HSE gives Al on Si's site next to interstitial C in diamond cubic Si (Fd-3m) (charge 0, spin 1/2, about C2v symmetry, nucleus: Si with 4 Si at 2.35 to 2.36 Å, 8.95 Å from the atom with the most spin, mean of 4 alike) (remark: rough, as it's sensitive to the k-mesh; the isotropic part lacks core polarization) an isotropic ²⁹Si hyperfine coupling a of -4.40 MHz and an axial ²⁹Si hyperfine coupling b (A∥ = a + 2b) of -0.22 MHz.
r2SCAN on HSE06 geometries gives a vacancy of Si next to interstitial H in 4H-SiC (P63mc) (4H polytype, charge -2, spin 1/2, on the quasi-cubic site of Si, about C1 symmetry, nucleus: Si with 4 C at 1.83 to 1.90 Å, 1.83 Å from the atom with the most spin, the higher in isotropic coupling's size of 2 such) (remark: the isotropic part lacks core polarization) an isotropic ²⁹Si hyperfine coupling a of 31.9 MHz and an axial ²⁹Si hyperfine coupling b (A∥ = a + 2b) of 0.51 MHz.
HSE gives Mg on Si's site in alpha-quartz SiO2 (P3221) (charge -1, spin 1/2, about C1 symmetry, nucleus: Si with 4 O at 1.60 to 1.65 Å, 1.65 Å from the atom with the most spin) (remark: HSE06, which gave the structure, may spread the hole too far; the isotropic part lacks core polarization) an isotropic ²⁹Si hyperfine coupling a of 34.6 MHz and an axial ²⁹Si hyperfine coupling b (A∥ = a + 2b) of -1.09 MHz.
PBEsol on HSE06 geometries predicts that a vacant nitrogen site in β-Si<sub>3</sub>N<sub>4</sub> (charge -2, spin 1/2, on the N site with 3 Si at a mean 1.74 Å, about Cs symmetry, nucleus: Si with 3 N at 1.83 to 1.91 Å and 2 Si at 2.47 Å, with the most spin) (remark: the isotropic part lacks core polarization) has an isotropic ²⁹Si hyperfine coupling a of -481 MHz and an axial ²⁹Si hyperfine coupling b (A∥ = a + 2b) of -15.6 MHz.